DFT results

crystal, symmetry, functional, remark, "energy of mixing ΔE_mix (reference states: VSn and TaSn, both in space group I4/mmm) [meV per atom]"
TaV3Sn4, Amm2, r2SCAN+SOC, doubtful: it includes the strain energy of another functional's geometry, 24.67